| compound | symmetry | method | remark | result |
|---|---|---|---|---|
| BaCaPtGa | R3m | r²SCAN | doubtful | mean Fermi velocity 3.329 10⁵ m/s |
| MgTi2Zr | P4mm | PET-MAD-S 1.6 (machine-learned potential) | - | shear modulus (Hill average) 27.77 GPa; Young's modulus (Hill average) 73.88 GPa; elastic constant C11 118.7 GPa; elastic constant C12 31.42 GPa; elastic constant C13 63.68 GPa; elastic constant C33 100.4 GPa |
| CuLaYZn | P4mm | N12 | - | elastic constant C13 46.80 GPa; elastic constant C33 85.75 GPa; elastic constant C44 32.32 GPa; Poisson's ratio (Hill average) 0.296; longitudinal speed of sound in a polycrystal 3.856 km/s; transverse speed of sound in a polycrystal 2.074 km/s |
| SiGe7 | R3 | Tersoff (force field) | - | volume 20.6 Å³ per atom |
| NaBa2O6I | Fm-3m | mBJ | - | calculated band gap 4.65 eV |
| Al3Bi2GaP2 | R3m | PBEsol | without LO-TO splitting | highest zone-center phonon frequency 414 cm⁻¹ |
| CuOTeY | P4/nmm | LDA | - | lowest optical phonon at the zone centre (negative if imaginary) 59.79 cm⁻¹ |
| GeHfSi3Ti | C2 | r2SCAN+D3(BJ) | - | volume 15.2 Å³ per atom |